Simulation summary

At the TASK level, wurtzite-stannite Cu$_{2}$MnSiS$_{4}$ shows a calculated min. direct gap minus E$_{g}$ (TASK mGGA) of 0.04 eV.
According to TASK, ordered inverse spinel magnesium orthotitanate has a calculated min. direct gap minus E$_{g}$ (TASK mGGA) of 0.00 eV.
At the TASK level, KLiZn$_{3}$O$_{4}$ in Cm shows a calculated min. direct gap minus E$_{g}$ (TASK mGGA) of 0.00 eV.
At the TASK level, Lu$_{2}$SnO$_{5}$ in Cmcm shows a calculated min. direct gap minus E$_{g}$ (TASK mGGA) of 0.14 eV.
According to TASK, CaZnOSe in P6$_{3}$mc has a calculated min. direct gap minus E$_{g}$ (TASK mGGA) of 0.00 eV.
At the TASK level, Rb2W3O9(TeO3) in P31c shows a calculated min. direct gap minus E$_{g}$ (TASK mGGA) of 0.00 eV.
At the TASK level, Y$_{3}$GaS$_{6}$ in Cmc2$_{1}$ shows a calculated min. direct gap minus E$_{g}$ (TASK mGGA) of 0.03 eV.
At the TASK level, AgGaTe2 in I-42d shows a calculated min. direct gap minus E$_{g}$ (TASK mGGA) of 0.00 eV.
According to TASK, GaAlTe$_{3}$ in Cc has a calculated min. direct gap minus E$_{g}$ (TASK mGGA) of 0.36 eV.
According to TASK, MgIn2SnO6 in R3 has a calculated min. direct gap minus E$_{g}$ (TASK mGGA) of 0.05 eV.
At the TASK level, PbCl2-type BaBrCl in Pnma shows a calculated min. direct gap minus E$_{g}$ (TASK mGGA) of 0.00 eV.
At the TASK level, delafossite silver aluminum oxide in R-3m shows a calculated min. direct gap minus E$_{g}$ (TASK mGGA) of 1.65 eV.
At the TASK level, Zn2SiO4 in I-42d shows a calculated min. direct gap minus E$_{g}$ (TASK mGGA) of 0.11 eV.
At the TASK level, La$_{3}$Ga$_{5}$SnO$_{14}$ in P3 shows a calculated min. direct gap minus E$_{g}$ (TASK mGGA) of 0.10 eV.
According to TASK, In$_{3}$AsP$_{2}$ in Imm2 has a calculated min. direct gap minus E$_{g}$ (TASK mGGA) of 0.00 eV.
At the TASK level, Sr3Al2O6 in I4/mmm shows a calculated min. direct gap minus E$_{g}$ (TASK mGGA) of 0.00 eV.
At the TASK level, Ag2CdGeS4 in Pmn21 shows a calculated min. direct gap minus E$_{g}$ (TASK mGGA) of 0.00 eV.
At the TASK level, BaTi2O5 in C2 shows a calculated min. direct gap minus E$_{g}$ (TASK mGGA) of 0.53 eV.
According to TASK, ilmenite zinc metastannate has a calculated min. direct gap minus E$_{g}$ (TASK mGGA) of 0.06 eV.
At the TASK level, Nb$_{2}$O$_{2}$(S$_{2}$O$_{5}$)(SO$_{3}$)$_{2}$ in Pc shows a calculated min. direct gap minus E$_{g}$ (TASK mGGA) of 0.01 eV.
At the TASK level, InNb$_{3}$O$_{9}$ in Pmc2$_{1}$ shows a calculated min. direct gap minus E$_{g}$ (TASK mGGA) of 0.00 eV.
At the TASK level, Zn3In2Te6 in R3 shows a calculated min. direct gap minus E$_{g}$ (TASK mGGA) of 0.00 eV.
According to TASK, Ca$_{2}$In$_{2}$Te$_{5}$ in P-3m1 has a calculated min. direct gap minus E$_{g}$ (TASK mGGA) of 0.00 eV.
According to TASK, ordered Cd$_{0.5}$Zn$_{0.5}$SiP$_{2}$ in I-4 has a calculated min. direct gap minus E$_{g}$ (TASK mGGA) of 0.00 eV.